First-principles data

r2SCAN+rVV10 gives the reaction RuCpEt(CO)2 → Ru(C5H5)Et(CO)* + CO* (RuCpEt(CO)2 = dicarbonyl(cyclopentadienyl)(ethyl)ruthenium) on bare TiN(100) surface (surface cell area 1.16 nm²) a Ru–C separation at the saddle point for the bond that breaks of 2.79 Å and a lower bound on the imaginary frequency of the transition state of 84 cm-1.